Computed values

## Mg substituted for Ti at the (011) twin boundary in TiSi2 (C54 structure), 0.88 solute atoms per nm², with a the shortest axis and c the longest
r2SCAN results
remark: not checked against measurements
segregation energy at the most favourable site relative to the corresponding bulk TiSi2 site, negative if bound: -0.70 eV